Calculated properties

| Crystal | System | Method | Remark | Change in Gibbs free energy on reaction at 1 bar per gaseous species and 25 °C [eV] | Change in Gibbs free energy on reaction at 1 bar per gaseous species and 400 °C [eV] | Change in Gibbs free energy on reaction at 1 bar per gaseous species and 900 °C [eV] |
|---|---|---|---|---|---|---|
| SiOCN glass (H atomic fraction 11%, model stoichiometry Si40O40N18C10H14) | reaction Si-O + HBr → Si-Br + H-O of one molecule with one Si-O bond, at one 1.61 Å bond picked as typical, with the attacked Si bonded to 2 O, 1 N and 1 C, and the leaving O to 2 Si at an angle of 152° to the bond | r2SCAN+rVV10 | this method missed its lab check on reaction energies; the glass is a bond-switching model; the attacked bond doesn't fully break | 2.02 | 2.62 | 3.40 |
| hydrogen-free silicon oxycarbide glass with 9 atomic percent carbon (simulated as Si42C10O64) | reaction Si-C + H2S → Si-SH + H-C of one molecule with one Si-C bond, at one 1.89 Å bond picked as typical, with the attacked Si bonded to 2 O and 2 C, and the leaving C to 4 Si at angles of 82°, 112° and 120° to the bond | r2SCAN+rVV10 | this method missed its lab check on reaction energies; the glass is a bond-switching model | 2.16 | 2.82 | 3.66 |
| fluorinated silicate glass (SiOF) containing 7 at.% F (Si36F8O68 cell) | reaction Si-O + HBr → Si-Br + H-O of one molecule with one Si-O bond, at one 1.62 Å bond picked as typical, with the attacked Si bonded to 4 O, and the leaving O to 2 Si at an angle of 142° to the bond | r2SCAN+rVV10 | this method missed its lab check on reaction energies; the glass is a bond-switching model | 1.76 | 2.30 | 2.98 |
| glassy GeSe2 | reaction Ge-Se + HCl → Ge-Cl + H-Se of one molecule with one Ge-Se bond, at one 2.36 Å bond picked as typical, with the attacked Ge bonded to 4 Se, and the leaving Se to 2 Ge at an angle of 102° to the bond | r2SCAN+rVV10 | this method missed its lab check on reaction energies; a learned potential made the glass | 0.86 | 1.40 | 2.08 |
| glassy SiO_x at x = 1.75 (Si40O70 structural model) | reaction Si-O + HBr → Si-Br + H-O of one molecule with one Si-O bond, at one 1.63 Å bond picked as typical, with the attacked Si bonded to 3 O and 1 Si, and the leaving O to 2 Si at an angle of 147° to the bond | r2SCAN+rVV10 | this method missed its lab check on reaction energies; the glass is a bond-switching model; the attacked bond doesn't fully break | 1.77 | 2.36 | 3.11 |
| amorphous GeO2 | reaction Ge-O + HBr → Ge-Br + H-O of one molecule with one Ge-O bond, at one 1.75 Å bond picked as typical, with the attacked Ge bonded to 4 O, and the leaving O to 2 Ge at an angle of 135° to the bond | r2SCAN+rVV10 | this method missed its lab check on reaction energies; a learned potential made the glass; the attacked bond doesn't fully break | 0.78 | 1.35 | 2.07 |
| glassy La2Si2O7 | reaction Si-O + CH3OH → Si-OCH3 + H-O of one molecule with one Si-O bond, at one 1.64 Å bond picked as typical, with the attacked Si bonded to 4 O, and the leaving O to 1 Si and 2 La at angles of 86° and 165° to the bond | r2SCAN+rVV10 | this method missed its lab check on reaction energies; a learned potential made the glass; other bonds change too; the search is unsure in glasses with a metal; the molecule splits at another bond first | 1.57 | 2.33 | 3.29 |
| borosilicate glass with four B to 15 Si (modelled as Si30B8O72) | reaction B-O + HCl → B-Cl + H-O of one molecule with one B-O bond, at one 1.37 Å bond picked as typical, with the attacked B bonded to 3 O, and the leaving O to 1 B and 1 Si at an angle of 131° to the bond | r2SCAN+rVV10 | this method missed its lab check on reaction energies; the glass is a bond-switching model | 1.06 | 1.62 | 2.34 |